{"compound": "HfMo₅Ga₂", "space_group": "P-4m2", "method": "DFT-r2SCAN", "mass per unit volume [g/cm3]": 10.52, "mean nearest-neighbour distance [angstrom]": 2.572, "lattice constant a [angstrom]": 5.002, "c-axis lattice parameter [angstrom]": 5.034, "mean first-shell distance at the Mo site [angstrom]": 2.618}
{"compound": "hexagonal close-packed iridium", "method": "TM", "remark": "doubtful", "mean Fermi velocity ⟨vF⟩ [10⁵ m/s]": 5.301}
{"compound": "Ba₂CuAg", "space_group": "R3m", "method": "DFT-PBEsol", "direction-averaged ρλ [10⁻¹⁶ Ω m²]": 28.31, "ρ0λ within the basal plane [10⁻¹⁶ Ω m²]": 25.57, "bulk resistivity × MFP, c direction [10⁻¹⁶ Ω m²]": 36.03, "ν_VRH": 0.303, "polycrystalline longitudinal sound velocity [km s⁻¹]": 2.395, "vt (polycrystal) [km s⁻¹]": 1.274}
{"compound": "Ba₃SnTi₂O₉", "space_group": "P-3m1", "method": "rigid-ion Morse (force field)", "frequency of the lowest Γ-point optical mode (negative values denote imaginary frequencies) [cm-1]": 116.6}
{"compound": "ordered Sn₀.₅Si₀.₅O₂", "space_group": "Cmmm", "system": "+1% isotropic strain within the (010) plane", "method": "WC", "total energy per atom referenced to zero strain [meV per atom]": 4.387, "mean in-plane stress σ∥ (positive = tensile) [GPa]": 6.721}
{"compound": "Y₈Ru₂CoNi", "space_group": "P422", "method": "r²SCAN+rVV10", "formation energy per atom [eV per atom]": -0.19}
{"compound": "TaHfWMo", "space_group": "F-43m", "method": "DFT (LDA)", "formation energy per atom [eV per atom]": -0.05}
{"compound": "Hf3ZrMo2N6", "space_group": "P-6m2", "method": "DFT-r2SCAN", "mass per unit volume [g/cm3]": 11.24, "mean nearest-neighbour distance [angstrom]": 2.210, "lattice constant a [angstrom]": 3.048, "c-axis lattice parameter [angstrom]": 16.58, "average of the 6 shortest interatomic distances from the Mo site [angstrom]": 2.183}
{"compound": "Ni₂HfAs₂", "space_group": "P-3m1", "method": "PET-OMat-S (machine-learned potential)", "cell volume per atom [Å^3/atom]": 16.2}
{"compound": "Y₄NbV₃Si₄", "space_group": "I-42m", "method": "PBEsol+SOC", "magnetization M [Bohr magnetons per atom]": 0.01}
{"compound": "Ni2Ga2Sn", "space_group": "P-3m1", "system": "-4.5% biaxial strain in the (0001) plane", "method": "DFT-HSE06", "cell volume per atom [Å^3/atom]": 14.4}
{"compound": "RhNbO4", "space_group": "I41md", "method": "DFT-HSE06", "remark": "doubtful: it includes the strain energy of another functional's geometry", "formation energy per atom [eV per atom]": -1.99}